First-principles data

According to r2SCAN+rVV10, a surface Ni atom (bonded to H and 4 Si; 0.1 Å above the adsorbate-free surface's top heavy atom) beside reacted SiH2I2 (split into SiH2 (on Ni and Si), I (on Ni) and I (on Si)) on clean NiSi(010) (Pnma setting, b the shortest axis) (coverage = 0.89/nm2) (remark: the thin slab distorts; the surface is metastable, as it has a lower form; other products may be lower) has a Ni-H bond distance of 1.73 Å, a shortest Ni-Si bond distance of 2.26 Å and a Ni-Si bond length (max) of 2.37 Å.
According to r2SCAN+rVV10, a surface Ni atom (bonded to H, 6 Al and 4 Ni; 0.2 Å below the adsorbate-free surface's top heavy atom; one of 3 alike) beside reacted trisilylamine (split into H7NSi3 (on Al and Ni) and 2 × H (on Ni)) on bare NiAl (110) substrate (coverage = 1.08/nm2) (remark: other products may be lower) has a Ni-H bond distance of 1.70 Å, a shortest Ni-Al bond distance of 2.38 Å, a Ni-Al bond length (max) of 2.52 Å, a shortest Ni-Ni bond distance of 2.75 Å and a longest Ni–Ni bond of 2.92 Å.